At the r2SCAN+rVV10 level, tetragonal InGaSb2(100) [zincblende (110)] on top of tetragonal Na2HgO2(001) shows a work of separation of 0.214 J/m², a shortest distance across of 3.17 Å and an interface dipole of 0.558 eV.

According to r2SCAN+rVV10, tetragonal Rb2HgO2(001) on top of tetragonal CuInSe2(101) has a work of separation of 0.190 J/m², a shortest distance across of 3.37 Å and an interface dipole of -1.71 eV.

At the r2SCAN+rVV10 level, aragonite-type NdBO3(101) on top of ferroelectric orthorhombic HfO2(100) shows a work of separation of 1.56 J/m², a shortest distance across of 1.57 Å and an interface dipole of -1.18 eV.

At the r2SCAN+rVV10 level, cubic GaP(110) on top of hexagonal GaN(10-10), fit 2 shows a work of separation of 1.88 J/m², a shortest distance across of 1.98 Å and an interface dipole of 0.265 eV.